O8Ta2TiY (space group I-4, tetragonal) | mBJ | net magnetization 0.08 Bohr magnetons per atom
Br6SbSnTl (space group P312, trigonal) | DD-r2SCANH | theoretical direct band gap 3.452 eV
C5Si4Ti (space group R3m, rhombohedral), under uniaxial strain of +1% in the [1-100] direction | GFN1-xTB (tight binding) | cell volume per atom 11.4 Å^3/atom
MgRh4CoGa2 (space group P4/mmm), +1.2% shear strain between [001] and [110] | HSE | theoretical bandgap 0.00 eV
C4MgN8Zn3 (space group R-3m, rhombohedral) | PET-MAD-S 1.6 (machine-learned potential) | elastic modulus C44 19.44 GPa | Poisson's ratio ν_H in the Hill approximation 0.346
AsCu3S2Se2 (space group Fmm2, orthorhombic) | r²SCAN | a-axis lattice constant 7.584 Å | lattice parameter b 7.702 Å | lattice parameter c 10.79 Å | density 5.138 g/cm^3 | mean distance to the closest neighbouring atom 2.303 Å | minimum distance from Se to its nearest neighbors 2.399 Å
Ti2FePt9 (space group P4/mmm) | optPBE-vdW (remark: not the ground state; doubtful: it includes the strain energy of another functional's geometry) | E_f -0.62 eV/atom
AuF6Ru (space group R-3, rhombohedral) | HSE | theoretical bandgap 0.62 eV
Hf3S5Se (space group Cm, monoclinic), [010], [100] shear strain component = +1.5% | rev-vdW-DF2 | m_h* (harmonic average over directions) 0.339 m_0 | strain energy 0.378 meV atom⁻¹ | τ_shear 0.357 GPa
C10H12P2O4 (space group P-1), at 2 GPa | SOGGA11 | electron effective mass 1.92 m_0
BFe6GaIn (space group P-6, hexagonal), non-spin-polarized | AM05 | density of electronic states g(E) within roughly 0.2 eV on either side of the Fermi level 2.025 states/eV per atom
AuCaP (space group P63/mmc, hexagonal) | SCAN | E_f -1.09 eV/atom
Mn2PtPdNi2 (space group P4/mmm) | DFT-LDA (remark: doubtful) | magneto-crystalline anisotropy energy per atom (positive values indicate an easy axis) 0.356 meV atom⁻¹ | MAE per unit volume (positive for easy-axis anisotropy) 4.615 MJ/m³
Hf4Mn (space group Ibam, orthorhombic), +1% biaxial strain parallel to (001) | BEEF-vdW | density of electronic states g(E) within roughly 0.2 eV on either side of the Fermi level 1.149 states/eV per atom | near-E_F spin polarization -6.62 % | max. atomic spin moment m_s 0.988 μ_B
CCoEr (space group P42/mmc, tetragonal), under uniaxial strain of -0.8% in the [100] direction | GGA-PBEsol (remark: doubtful) | density of electronic states g(E) within roughly 0.2 eV on either side of the Fermi level 1.906 states/eV per atom | strain energy 1.004 meV atom⁻¹
Au2LuSn (space group Fm-3m, cubic) | HSE | theoretical bandgap 0.00 eV
Al4As4GaSb (space group Imm2, orthorhombic) | GGA-PBEsol | electron effective mass 0.12 m_0
Cu2GeTe4Zn (space group Aem2, orthorhombic) | MACE-MPA-0 (machine-learned potential) | E_f -0.17 eV/atom
CoMn3Ni5Pt (space group Pm, monoclinic) | GGA-PBEsol | net magnetization 1.46 Bohr magnetons per atom
CuMnO5P (space group P-1, triclinic) | MACE-MPA-0 (machine-learned potential) | incompressibility 83 GPa
B4GaN3P2 (space group R3m, rhombohedral) | HSE (remark: doubtful: it includes the strain energy of another functional's geometry) | E_f -0.37 eV/atom
BaPtSi3 (space group I4mm, tetragonal), -1.5% biaxial strain parallel to (001) | WC | density of electronic states g(E) within roughly 0.2 eV on either side of the Fermi level 0.313 states/eV per atom | strain energy 4.992 meV atom⁻¹ | average of the two in-plane principal stresses (tension taken as positive) -2.944 GPa
orthorhombic CuO2Sr, [001], [100] shear strain component = +2.25% | DFT-LDA | density of electronic states g(E) within roughly 0.2 eV on either side of the Fermi level 0.170 states/eV per atom
CsRbK2Pt2Te4 (space group C2), -1% biaxial strain in the (010) plane | DD-r2SCANH+SOC | theoretical direct band gap 2.390 eV
Sc7V2Te2 (space group Imm2) | PET-OMat-S (machine-learned potential) (remark: without LO-TO splitting) | maximum zone-center phonon frequency (no LO-TO splitting) 250 cm^-1
BiS3Sc (space group R3c, rhombohedral), +2% biaxial strain parallel to (0001) | HSE (remark: doubtful) | electron effective mass 0.62 m_0
Eu2Co3RuSi4 (space group C222), +3% uniaxial strain along [010] | r²SCAN | net magnetization 1.37 Bohr magnetons per atom
Ge3Nb5 (space group I4/mcm, tetragonal), -0.5% biaxial strain parallel to (100) | r²SCAN | lattice parameter c 11.97 Å | density 8.489 g/cm^3 | mean distance to the closest neighbouring atom 2.623 Å | minimum distance from Ge to its nearest neighbors 2.537 Å | longest Ge bond length in the first coordination shell 2.992 Å | out-of-plane strain ε_⊥ for the (100) orientation 0.304 %; vs experimental value: unstrained Ge3Nb5 (W5Si3 type, I4/mcm): a = 10.14, c = 5.15 Å (phase composition given as NbGe0.54), density 8.55 g/cm³ (X-ray density)
Al6MnZn2 (space group P-62c, hexagonal) | PBEsol+DMFT | largest screened d-shell local moment in the paramagnetic phase 1.144 μ_B | largest instantaneous d-shell magnetic moment 2.297 μ_B | ratio of the quasiparticle effective mass to the band mass 1.613
Ga3Pt4Y2Zn (space group P-4m2, tetragonal), under uniaxial strain of -3.6% in the [110] direction | r²SCAN | theoretical bandgap 0.00 eV
W (space group I4/mmm, tetragonal) | rMS-RPBEl | density of electronic states g(E) within roughly 0.2 eV on either side of the Fermi level 0.707 states/eV per atom | average electron speed at the Fermi level 7.004 10⁵ m/s
S8Ti7Zr (space group P-6m2, hexagonal) | r²SCAN | cell volume per atom 15.3 Å^3/atom